Formula & Space group & Case & Functional & Remark & Result & experimental value \\
\hline
trigonal TiNbNi$_2$Zn$_2$ & P-3m1 & P = 5 GPa & HSE06 & - & lowest optical phonon at the zone centre (negative if imaginary) 100.6 cm⁻¹ & - \\
trigonal In$_7$Sn$_2$ & P-31m & ε$_{biax}$ = +0.8% in the (11-20) plane & OFR2 & doubtful & density of states within about 0.2 eV of the Fermi level 0.449 states/eV per atom & - \\
Y2Se3 & R-3c & - & PET-MAD-S 1.6 (machine-learned potential) & without LO-TO splitting & highest zone-center phonon 203 cm-1 & - \\
tetragonal Zr$_3$PdZn$_2$ & P4/mmm & - & HISS & - & theoretical band gap 0.00 eV & - \\
trigonal Si$_3$C & P-3m1 & - & MEAM (force field) & - & volume 15.2 Å³/atom & - \\
CsRbC2N2 & Pmm2 & - & HSE06 & - & theoretical band gap 6.61 eV & - \\
orthorhombic PdNi$_5$ & Cmmm & - & PBEsol+DMFT & - & largest lasting moment of a d shell in the paramagnet 0.436 μB; largest instantaneous moment of a d shell 1.045 μB; mass enhancement of the quasiparticles 2.527 & - \\
Pb3ZrTi2O9 & P4mm & - & MACE-MPA-0 (machine-learned potential) & - & volume 14.7 Å³/atom & - \\
YTlSTe & R3m & - & optB86b-vdW & - & formation energy -1.33 eV/atom & - \\
rhombohedral Sc$_2$In$_2$S & R-3m & - & PBEsol & - & lowest optical phonon at the zone centre (negative if imaginary) 47.65 cm⁻¹ & - \\
tetragonal Ta$_2$ZrVN$_4$ & P4mm & - & HSE06 & not the ground state; doubtful & theoretical band gap 0.00 eV & - \\
beta-Ti$_3$Au & Pm-3n & - & PBEsol+DMFT & - & largest lasting moment of a d shell in the paramagnet 0.196 μB; largest instantaneous moment of a d shell 1.665 μB; mass enhancement of the quasiparticles 1.230 & - \\
tetragonal Al$_4$NSb$_3$ & I-42m & - & LDA & - & density of states within about 0.2 eV of the Fermi level 0.086 states/eV per atom & - \\
L10 VPt & - & - & OFR2 & - & mean Fermi velocity 4.643 10⁵ m/s; energy relative to the Pmma structure -11.47 meV/atom & - \\
rhombohedral SrSc$_2$HfO$_6$ & R3 & - & HISS & - & bulk modulus 163 GPa & - \\
Nb7Au & P4/mmm & - & HSE06 & - & volume 17.7 Å³/atom & - \\
trigonal InAl$_3$N$_2$P$_2$ & P3m1 & - & MS0 & - & volume 16.6 Å³/atom & - \\
monoclinic Co$_4$Ni$_2$Pt$_3$ & C2/m & - & HSE06 & - & theoretical band gap 0.00 eV & - \\
hexagonal Zr$_6$CuP$_2$ & P-62m & - & HSE06 & - & density of states within about 0.2 eV of the Fermi level 0.673 states/eV per atom & - \\
rhombohedral NaAsSe$_2$ & R3m & - & PBEsol & - & lowest optical phonon at the zone centre (negative if imaginary) 89.28 cm⁻¹; mean electronic relative permittivity 14.45; long-wavelength refractive index (mean over directions) 3.801 & - \\
tetragonal AgZn$_2$GaO$_4$ & I-42m & - & PBEsol+SOC & - & theoretical band gap 0.00 eV & - \\
hexagonal MoO$_3$ (molybdic anhydride) & P6$_3$ & ε$_{biax}$ = +1.2% in the (10-10) plane & HSE06+BSE & - & binding energy of the lowest direct exciton 0.689 eV; energy of the lowest bright exciton 3.355 eV; refractive index at 589 nm with excitons 2.585 & unstrained MoO3 (Pnma): refractive index 2.3 \\
hexagonal SrPdSi & P6$_3$/mmc & - & optB86b-vdW & - & formation energy -0.67 eV/atom & - \\
monoclinic Hg$_4$SSe$_3$ & Pm & - & r2SCAN-L & - & theoretical band gap 0.00 eV & - \\